DFT results

- free-standing (111) slab of monoclinic (P21/c) Hf0.5Zr0.5O2 with 5 cation layers, Hf and Zr in alternate planes, 1×2 cell, bare: r²SCAN on r²SCAN+rVV10 geometries (remark: not checked against measurements) surface formation energy (mean of both faces) 1.41 J m-2, energy measured from that of the bulk P21/c monoclinic structure 431.1 meV per cation, absolute electrostatic potential energy difference between the vacuum regions on either side of the slab 0.01 eV
- free-standing (110) slab of monoclinic (P21/c) ZrO2 with 8 cation layers, with 1 × (O replaced by 2 F) on each face per 39 Å² cell: r²SCAN+rVV10 (remark: not checked against measurements) surface formation energy (mean of both faces, relative to the crystal and free HF and H2O at 0 K) 0.53 J m-2, energy with respect to the bulk monoclinic (P21/c) phase and isolated HF and H2O molecules at 0 K 159.6 meV per cation, ΔE per O → 2 F exchange vs. the bare slab (HF in, H2O out, negative if favorable) -2.840 eV, absolute electrostatic potential energy difference between the vacuum regions on either side of the slab 0.00 eV, Δ(E_vac − E_VBM) relative to the bare film (bulk VBM, mean of the two faces) 2.24 eV
- free-standing (100) slab of monoclinic (P21/c) HfO2 with 6 cation layers, with 1 H2O taken up on each face per 27 Å² cell: r²SCAN+rVV10 (remark: this method missed its lab check) surface formation energy (mean of both faces, relative to the crystal and free H2O at 0 K) 0.97 J m-2, mean H2O uptake energy per molecule, relative to the adsorbate-free film (negative if downhill) -2.097 eV
- free-standing α-Ga2O3(11-20) thin film (corundum, R-3c, 6 cation layers), indexed on a 5.0 × 5.0 × 13.4 Å cell, bare: one-shot HSE06 on r²SCAN+rVV10 orbitals and geometries (remark: not checked against measurements) surface formation energy (mean of both faces) 1.42 J m-2, energy relative to the bulk β (C2/m) phase 358.7 meV per cation, energy of the crystal that it was cut from relative to the bulk β (C2/m) phase 72.4 meV per cation
- Ni2Si in Pnma, (101) surface, outer planes as cut: Ni/Si/Si/Ni at depths of 0.0/0.3/1.1/1.3 Å, axes: 5.0 × 3.7 × 7.0 Å: optB88-vdW//rev-vdW-DF2 (remark: not checked against measurements) surface formation energy (at mid-range chemical potentials) 2.08 J m-2
- IrSi in Pnma, (010) surface, axes: 5.6 × 3.3 × 6.3 Å: r²SCAN+rVV10//rev-vdW-DF2 (remark: not checked against measurements) surface formation energy 2.37 J m-2
- MoSi2 in I4/mmm, (211) surface, outer planes as cut: Mo/Si/Si/Mo at depths of 0.0/0.5/0.9/1.4 Å, axes: 3.2 × 3.2 × 7.9 Å: optB88-vdW//rev-vdW-DF2 (remark: not checked against measurements) surface formation energy (at mid-range chemical potentials) 2.89 J m-2
- NbAl3 in I4/mmm, (103) surface, outer planes as cut: Al/Al/Nb/Al at depths of 0.0/0.6/1.2/1.7 Å, axes: 3.8 × 3.8 × 8.6 Å: r²SCAN+rVV10//rev-vdW-DF2 (remark: not checked against measurements) surface formation energy (at mid-range chemical potentials) 2.39 J m-2
- freestanding (110)-oriented rutile TiO2 (P42/mnm) film 4 cation layers thick, 2×1 cell, with 4 H2O taken up on each face per 38 Å² cell: r²SCAN on r²SCAN+rVV10 geometries (remark: the same calculation in r2SCAN+rVV10 missed its lab check) surface formation energy (mean of both faces, relative to the crystal and free H2O at 0 K) -0.70 J m-2, mean H2O uptake energy per molecule, relative to the adsorbate-free film (negative if downhill) -0.777 eV